DFT results

Ti4PdS8 [I-4m2], neutral S vacancy (3-fold site), 26-atom cell, from the pure elements
functional: r2SCAN
defect formation enthalpy ΔH$_f$: 2.3 eV

Ti$_2$VCN$_2$ [No. 139], substitutional Ni on the vanadium site (Ni$_\text{V}$), sublattice concentration 1/5
functional: BLYP
density of electronic states g(E) within roughly 0.4 eV on either side of the Fermi level: 0.431 states/eV per atom

Cs2NpBr6 [Fm-3m], K substituting for Cs, 1 in 8
functional: r2SCANh
remark: doubtful
calculated largest energy gap near the Fermi level: 2.521 eV
calculated energy gap between occupied and unoccupied states: 2.521 eV

Hf$_6$Zn$_5$CoN$_2$ [No. 46], pair in the middle configuration
functional: HSE06
remark: doubtful: it includes the strain energy of another functional's geometry
energy of the pair relative to the two isolated defects: -0.131 eV

ZrRuP [No. 157], neutral P vacancy (V$_\text{P}$) (next to 6 Ru and 3 Zr), 27-atom supercell, elemental reference states
functional: MACE-MPA-0 (machine-learned potential)
defect formation enthalpy ΔH$_f$: 2.7 eV

FeCo$_3$Pd$_2$(11$\bar{2}$0) surface [No. 156], 6.5 Å thick film
functional: HSE06
remark: doubtful: it includes the strain energy of another functional's geometry
specific surface energy: 1.6 J m⁻²

WMoS3Se [Pmc21], sheet, 2 layers
functional: HSE06+D3
energy of cleavage: 0.4 J m⁻²

Ti$_2$NbTe$_6$ [No. 12]
functional: r2SCAN+D3(BJ)
volumetric mass density: 6.348 g/cm³
mean distance to the closest neighbouring atom: 2.764 Å
lattice constant a: 17.51 Å
cell length b: 3.727 Å
unit-cell edge length c: 8.155 Å
cell angle beta (conventional cell): 110.2 °

Nb2WAlC2 [P63mc], neutral W-on-Al antisite, 48-atom cell, from the pure elements
functional: vdW-DF2
remark: doubtful: it includes the strain energy of another functional's geometry
defect formation enthalpy ΔH$_f$: 1.8 eV

PtAg3 [I4/mmm], (100) surface, 6.1 Å film
functional: WC
calculated bandgap: 0.0 eV

SrScAs [I4/mmm]
functional: r2SCAN
density of electronic states g(E) within roughly 0.4 eV on either side of the Fermi level: 0.975 states/eV per atom

BaIrGa6 [P4/mmm], K substituting for Ba, 1 in 4
functional: rMS-RPBEl
density of electronic states g(E) within roughly 0.4 eV on either side of the Fermi level: 0.393 states/eV per atom